Calculated properties

* AgCa2O8Rh3 (space group R3m): r2SCAN electron band mass 10.00 m₀
* Br4F2HfTl2 (space group C2/m): r2SCAN+rVV10 effective mass of electrons along the crystallographic b axis 0.60 m₀, me* at 18° from a 1.9 m₀, electron effective mass at 18° from c* 3.1 m₀
* GeS3Sc6Se2 (space group C2/m): r2SCAN germanium electric field gradient (Vzz) -0.86 ×10²¹ V/m², germanium electric field gradient (EFG) asymmetry parameter 0.62, unsigned quadrupole coupling constant (QCC) of Ge 4.08 MHz, maximum germanium nuclear quadrupole resonance (NQR) frequency 0.659 MHz, selenium electric field gradient (Vzz) 1.56 ×10²¹ V/m², selenium electric field gradient (EFG) asymmetry parameter 0.09
* Cu2O3 (copper(III) oxide) (space group Cmmm): r2SCAN copper 3d density of states at the Fermi energy per eV per copper atom 0.22, oxygen 2p density of states at the Fermi energy per eV per oxygen atom 0.20